With r2SCAN, we obtain for the point defect Cl_Ni in cubic Ni-Al compound NiAl (space group Pm-3m) (CsCl prototype, 108 atoms in the defect-free supercell) (remark: not checked against measurements) a site preference energy (by which it's more stable than Cl on Al's site, with the chemical potentials of the host's elements equally far below the pure elements') of 0.33 eV and a site preference energy (by which it's more stable than interstitial Cl, with the chemical potentials of the host's elements equally far below the pure elements') of 2.69 eV. Calculations on the point defect O_i in cubic Nb (space group Im-3m) (supercell size: 108 sites) with r2SCAN (remark: not checked against measurements) yield a site preference energy (by which it's more stable than O off-centre on a vacant Nb site, with any replaced atom going to the bulk) of 2.06 eV.